DFT results

We ran DFT-PBEsol on Ta5V (Cmmm) (+2.25% biaxial strain in the (010) plane, other dimensions held) and found that its lowest ω_opt(Γ) (< 0 if imaginary) is 76.17 cm-1.